DFT (PBE) predicts that a sheet of Hf2ZrSe6 (+1.5% biaxial strain in its plane) has a mh* (harmonic average over directions) of 0.161 m_0.
AM05 gives Al5InAs6 (space group P3m1, no. 156) ([1-100]–[11-20] shear strain: +1.2%) a mh* (harmonic average over directions) of 0.255 m_0, an E_strained − E_unstrained of 0.447 meV per atom and a shear stress σs of 0.495 GPa.
PBE+D3(BJ) gives AlBN2 (space group P-6m2) a mh* (harmonic average over directions) of 1.659 m_0.
DFT (PBEsol) predicts that CdZnSnO4 (space group Pmma) (remark: doubtful) has a mh* (harmonic average over directions) of 2.946 m_0.
DFT (PBEsol) predicts that manganous sulfide (MnS) (space group R-3m, no. 166) (+3.6% biaxial strain in (0001), no Poisson relaxation) has a mh* (harmonic average over directions) of 0.268 m_0, a largest on-site spin moment of 4.040 μB and an average in-plane stress (tensile positive) of 6.347 GPa. Experiment gives unstrained MnS (α, Fm-3m) an ordered moment of 5 μB (for Mn, low temperature, neutron diffraction).
DFT (PBEsol) predicts that β-tridymite silicon(IV) oxide (space group P6_3/mmc, no. 194) (biaxially strained by +2.4% in the (0001) plane) (remark: doubtful) has a mh* (harmonic average over directions) of 1.500 m_0.
DFT (PBEsol) predicts that GaCuSSe (space group I2_12_12_1, no. 24) has a mh* (harmonic average over directions) of 0.179 m_0.
DFT (PBE) gives CuPt-ordered GaAlAs2 (space group R3m) (-1.5% uniaxial strain along [0001]) a mh* (harmonic average over directions) of 0.147 m_0, an E_strained − E_unstrained of 2.028 meV per atom and an axial stress under uniaxial loading (tensile positive) of -1.840 GPa.